{"compound": "ordered Hg0.25Zn0.75Te", "space_group": "R3m, #160", "system": "Al substitutional on Zn (site 3 of 3), 16.7% Al", "method": "DFT-r2SCAN", "lattice parameter a [angstrom]": 4.421, "unit-cell parameter c [angstrom]": 43.82, "average bond length at the dopant site (4 nearest neighbors) [angstrom]": 2.695, "volumetric strain based on volume per atom [%]": 2.293}
{"compound": "Au2Ge3Sr2", "space_group": "P21/m, #11", "system": "Si substitutional on Ge (9-fold site), 1 in 12", "method": "DFT-r2SCAN", "lattice parameter a [angstrom]": 4.630, "lattice parameter b [angstrom]": 7.125, "unit-cell parameter c [angstrom]": 9.986, "average bond length at the dopant site (9 nearest neighbors) [angstrom]": 2.860, "volumetric strain based on volume per atom [%]": -0.581}
{"compound": "Hf2TiSe2Te4", "system": "As substituting for Te (next to 3 Hf) in a sheet, 1 in 12", "method": "DFT-r2SCAN", "lattice parameter a [angstrom]": 3.814, "lattice parameter b [angstrom]": 20.00, "thickness d from the bottommost to the topmost atom [angstrom]": 3.676, "average bond length at the dopant site (3 nearest neighbors) [angstrom]": 2.616, "relative change in area per atom [%]": -1.338}
{"compound": "FeMnPtTi(110) slab", "space_group": "F-43m, #216", "system": "8.5 Å film", "method": "optPBE-vdW", "remark": "doubtful", "workfunction [eV]": 4.71}
{"compound": "AlLaPt4Zn2(10-10) slab", "space_group": "R-3m, #166", "system": "3.7 Å film", "method": "DFT-PBEsol", "γ_surf [J/m2]": 1.44}
{"compound": "Ti5Si", "space_group": "Cmmm", "system": "(100) surface, 5.9 Å film", "method": "DFT-r2SCAN", "mean nearest-neighbor separation [angstrom]": 2.677, "separation of the film's two opposite outermost atomic planes [angstrom]": 3.905, "closest atom–atom distance [angstrom]": 2.637}
{"compound": "AcHO(110) slab", "space_group": "F-43m, #216", "system": "6.2 Å film", "method": "DFT-HSE06", "γ_surf [J/m2]": 0.73}
{"compound": "scheelite-type lithium scandium tetrafluoride(001) slab", "system": "10.0 Å film", "method": "PET-MAD-S 1.6+D3(BJ) (machine-learned potential)", "γ_surf [J/m2]": 0.72}